Computed values

With harmonic transition-state theory on r2SCAN+rVV10//rev-vdW-DF2, we obtain for the elementary step SiH$_{2}$Cl$_{2}$* → SiH$_{2}$Cl* + Cl* on the Cl-precovered (8.7 per nm²) Si-terminated NiSi$_{2}$(111) surface (lateral cell area: 1.15 nm²) (remark: the same calculation in rev-vdW-DF2 missed its lab check on clean surfaces' barriers; the surface itself rearranges; the barrier may be too high, as the path starts above the reactants' lowest state; the layer rearranges into a higher form than its reference, and a lower one may exist) a log10 of the forward rate constant in s⁻¹ at 200 °C of -24.2, a log10 of the forward rate constant in s⁻¹ at 300 °C of -18.0 and a log10 of the forward rate constant in s⁻¹ at 400 °C of -13.7.
Calculations on a Cl atom (in Cl3Hf; bonded to Hf) of the adsorbed product of the step HfCl4 → HfCl3* + Cl* on half-monolayer (2×1) phase of O in triply coordinated sites on W(110) (0.88 nm⁻² coverage) with r2SCAN+rVV10 (remark: the product may have lower forms) yield a Cl–Hf bond length of 2.33 Å and a vertical offset Δz from the highest non-H atom of the pre-adsorption surface of 3.6 Å.
Calculations on an O atom (neighbours Ga at 1.96 Å (which has 5 O), In at 2.11 Å (5 O), In at 2.19 Å (5 O); 2.8 Å from the defect) at an O vacancy holding one H (charge +1; as H on metal; the missing O was bonded to 2 In and 1 Ga; nearest metals Ga at 1.9 Å, In at 2.1 Å, In at 2.4 Å, Ga at 3.0 Å and In at 3.1 Å) in amorphous indium gallium oxide with an atomic In:Ga ratio of 2:1 with LAK ΔSCF on r2SCAN geometries (remark: not checked against measurements; a learned potential made the glass; without the cell's charged background, about 0.2 eV higher per unit of positive charge) yield an O 1s core-level shift (CLS) from the mean O binding energy in the pristine film of -0.30 eV.
Calculations on S diffusion along the coherent interface of Cu(111) with two sheets of h-BN (matched at 1:1 surface cells, rotated by 0°, BN strained by 0.7% and 0.7%) with r2SCAN+rVV10 (remark: the same calculation in r2SCAN missed its lab check; an idealized interface) yield a segregation energy relative to the most stable site in bulk Cu (negative = favourable) of -1.53 eV.
Calculations on the conversion of adsorbed HCOOH to adsorbed COOH plus adsorbed hydrogen on Ru(10-15) covered beforehand by 1.2 DMPD per nm² (1.69 nm² cell, dmpd: 2,4-dimethylpentadienyl) with harmonic transition-state theory on rev-vdW-DF2 (remark: this method missed its lab check on clean surfaces' barriers) yield a log10 of the forward rate constant in s⁻¹ at 200 °C of 10.0, a log10 of the forward rate constant in s⁻¹ at 300 °C of 10.6, a log10 of the forward rate constant in s⁻¹ at 400 °C of 11.1 and a log10 of the reverse rate constant in s⁻¹ at 300 °C, per site at unit coverages of 4.3.
Calculations on a regular Si-O bond near the interface of HfO2/nitrided SiO2 on Si(001) (1.4 Å into the amorphous SiO2 from interface 2, the first interface of SiO2 with HfO2, total charge 0, reaction: among the atoms of Si-O + a free H atom, a step that breaks Hf-O and Hf-O and forms Hf-O, Hf-O, Hf-O and O-H) with r2SCAN + harmonic transition-state theory (remark: one path at one site in one model; a more direct path may be much lower; the path may cross electronic states; may include a change elsewhere in the stack; only H's modes are counted; no tunnelling; not checked against measurements) yield a hydrogen-to-deuterium isotope effect on the forward reaction rate at 125 °C of 0.4 and a hydrogen-to-deuterium isotope effect on the forward reaction rate at 400 °C of 0.8.
Calculations on an O atom (neighbours Ga at 1.83 Å (which has 4 O), In at 2.07 Å (6 O), In at 2.19 Å (5 O)) in amorphous mixed oxide of indium, gallium and zinc in the atomic proportions 2:3:1 (melt-quench model no. 6, without defects) with LAK ΔSCF on r2SCAN geometries (remark: not checked against measurements; a learned potential made the glass) yield an O 1s core-level shift (CLS) from the mean O binding energy in the pristine film of -0.02 eV.
Calculations on S on Si's site next to Zn on Si's site in diamond cubic Si in Fd-3m (charge +1, spin 1/2, about Cs symmetry, nucleus: Si with 3 Si at 2.32 to 2.36 Å and 1 Zn at 2.41 Å, with the most spin, mean of 2 alike) with HSE (remark: probably depends on the cell's size; the isotropic part lacks core polarization) yield an eigenvalue of A(²⁹Si) closest to zero of -32.5 MHz, a median-magnitude eigenvalue of A(²⁹Si) of -33.8 MHz and a largest-magnitude principal value of the ²⁹Si hyperfine tensor of -97.7 MHz.
With PBE0-D3(BJ)//ωB97X-D3(BJ), we obtain for the gas-phase dissociative ionization e⁻ + Sb(NEtMe)2(OH) → Sb(NEtMe)(OH)⁺ + NEtMe + 2 e⁻ (remark: not checked against measurements) a reaction threshold energy from thermochemistry at 0 K of 8.56 eV.
With r2SCAN ΔSCF, we obtain for an O atom (neighbours Ga at 2.06 Å (which has 4 O), In at 2.18 Å (5 O), In at 2.18 Å (6 O), In at 2.21 Å (6 O); 3.72 Å from the defect) at an O vacancy holding one H (charge -1; as H on metal; the missing O was bonded to 4 In; nearest metals In at 2.0 Å, In at 2.5 Å, In at 2.5 Å, Ga at 2.7 Å and In at 3.2 Å) in amorphous mixed oxide of indium, gallium and zinc in the atomic proportions 10:1:1 (remark: not checked against measurements; a learned potential made the glass; it may ionize in a larger cell; metals trap two of the electrons, and in HSE06 such forms are almost never as stable as charge +1; includes a lasting rearrangement of the glass; without the cell's charged background, about 0.2 eV higher per unit of positive charge) an O 1s core-level shift (CLS) from the mean O binding energy in the pristine film of 0.29 eV.
Calculations on Ga-site Tc in wurtzite gallium(III) nitride (charge +2, spin 1, about C3v symmetry, nucleus: N with 1 Tc at 1.90 Å and 3 Ga at 2.02 to 2.04 Å, 1.9 Å from the atom with the most spin, mean of 3 alike) with DD-PBE0 on HSE06 geometries yield a ¹⁴N Fermi contact hyperfine constant of -1.25 MHz, an axial part b of the ¹⁴N hyperfine interaction (A∥ = a$_{iso}$ + 2b) of -1.43 MHz, an e²Qq/h (¹⁴N) of 0.55 MHz and a N↑ − N↓ in the atom's Voronoi cell of 0.077 electrons.
With r²SCAN, we obtain for Al on Zr's site next to Hf on Zr's site in monoclinic ZrO2 in P21/c (charge -1, atom: Hf with 7 O at 2.04 to 2.25 Å, part of the defect) a QTAIM atomic charge of Hf in the ground state of 2.64 e.
Calculations on vacancy-compensated Gd-doped Pca2₁ HfO$_{2}$, Gd on 12.5% of cation sites and vacancies on 3.12% of O sites ((111) film, biaxial strain ε = +2%, one quasi-random cation arrangement in a Hf$_{28}$Gd$_{4}$O$_{62}$ cell) with r2SCAN+rVV10 yield an average polar anion displacement relative to the fluorite structure of 0.219 Å.
With PBEsol at r2SCAN's lattice, we obtain for the complex formed by C at the P position and P on the In site (CP–PIn) in zinc-blende InP (defect charge -1, point group C3v) a P-C bond distance at the defect in the 64-site cell with one k-point of 1.773 Å.
With PBEsol on r2SCAN geometries, we obtain for vacancy-mediated migration of Os in W$_{2}$C in No. 162 (substitutional on the W site, paired with V_W) (remark: not checked against measurements) an E$_{b}$(solute–vacancy), with E$_{b}$ > 0 for attraction of 0.39 eV.
Calculations on an F atom (in F4HMoO; bonded to Mo; accepting an H bond from O; one of 4 alike) of the adsorbed product of the step O-MoF5* + H2O → O-MoF4(OH)* + HF (earlier: MoF6 binds at O-H and loses F as HF) on amorphous InGaZnO4 with 6.9 OH per nm² (coverage 0.86 per nm²) with HSE06 ΔSCF on r2SCAN+rVV10 geometries (remark: its lab check passed, but had no case like this; one small patch, and a learned potential made the glass; the surface is metastable, as it has a lower form; the product may have lower forms) yield a F 1s binding energy (referenced to the vacuum level of the adsorbate-free surface, calibrated to one measured line) of 689.56 eV.